First-principles data

- NaAgSeTe2 (C2/c, no. 15): PBEsol ω_max(Γ) of the simulation cell 178.9 cm⁻¹
- intermetallic TiZnIn2 (P4/mmm, no. 123), at the lattice parameters of ScZnIn2: r2SCAN near-Fermi-level density of states (DOS, window half-width ≈ 0.2 eV) 0.359 states/eV per atom
- cotunnite-type SrH2: DD-PBE0 calculated band-gap energy 4.79 eV
- Mg4ZnSe5 (R3m), at 3 GPa: r²SCAN+D4 calculated minimum direct energy gap 2.740 eV
- intermetallic LaSc4 (I4/mmm, no. 139), +1.2% [001] uniaxial strain: PBEsol lowest ω_opt(Γ) (< 0 if imaginary) 58.66 cm⁻¹
- ordered Cs0.5Rb0.5VN2 (F-43m, no. 216): r2SCAN volume per atom 17.7 A^3/atom
- GeAsSe (Pnna, no. 52), (001)-plane biaxial strain: +3%, cell clamped out of plane: rVV10 (remark: doubtful: two programs disagree under rVV10) strain energy per atom 13.10 meV/atom
- KTaO3 (Pm-3m), +2.4% shear strain between [001] and [110]: HLE16 ⟨ε∞⟩ 5.527, n∞ (orientational average) 2.351; vs experiment: unstrained KTaO3 (Pm-3m): electronic permittivity 4.592; unstrained KTaO3 (cubic, Pm-3m): refractive index 2.24 (single crystal, at 623 nm)
- intermetallic Ni5PdCu2 (I4/mmm, no. 139): HSE06 (remark: doubtful) lowest ω_opt(Γ) (< 0 if imaginary) 100.9 cm⁻¹
- SnSiGe2 (R3m), +3% biaxial strain in the (0001) plane: AM05 volume per atom 26.5 A^3/atom
- La2ZnSi (lanthanum zinc silicide) (Amm2, no. 38): HSE06 (remark: doubtful: it includes the strain energy of another functional's geometry) formation energy -0.58 eV atom⁻¹
- Cd3Ga3Sb3SeS2 (Cm, no. 8): LDA volume per atom 26.6 A^3/atom
- ZrSi2O6 (C2/m, no. 12): HSE06+BSE ground-state direct-exciton binding energy 0.772 eV, energy of the first bright exciton 4.888 eV, index of refraction n at a wavelength of 589 nm accounting for electron-hole attraction 2.029
- Ag2Te2Se (C2/m, no. 12): PET-MAD-S 1.6 (machine-learned potential) lowest ω_opt(Γ) (< 0 if imaginary) 28.13 cm⁻¹
- ordered CuInSe0.5S0.5Te (C2, no. 5): r2SCAN formation energy -0.46 eV atom⁻¹
- ScCo3C (scandium cobalt carbide) (Pm-3m, no. 221): PBEsol volume per atom 10.6 A^3/atom